Q: What does Boltzmann equation in r²SCAN+U give for HfVO3 (space group Pnma) (remark: without scattering by spins)?
A: The ratio of maximum to minimum directional lattice thermal conductivity at room temperature from the Boltzmann transport equation with r2SCAN+U is 2.67, the lattice thermal conductivity along the least conductive direction at room temperature (BTE, r2SCAN+U) is 2.74 W m⁻¹ K⁻¹ and the κ_l,avg at room temperature from r²SCAN+U is 5.30 W m⁻¹ K⁻¹.